We ran r2SCAN + Landauer transport on the bcc molybdenum (001) junction containing 6.7 nitrogen atoms per square nanometre at the interface (lower layer first, close-packed rows parallel) (remark: this method missed its lab check on sharp joins of pure metals; an idealized interface; a lower electronic state may exist; it has moments that may be an artifact) and found that its specific resistance is 1.22 fΩ m², its mean electron reflection probability is 60.2 % and its Landauer conductance per area is 0.4947 ×10¹⁵ S/m². When the (404̄1) twin in WC-type WC is calculated with LAK + Landauer transport (remark: the same calculation in r2SCAN missed its lab check on pure metals' clean boundaries; a lower structure may exist), the specific resistance is 15.3 fΩ m², the mean electron reflection probability is 75.7 % and the Landauer conductance per area is 0.04952 ×10¹⁵ S/m².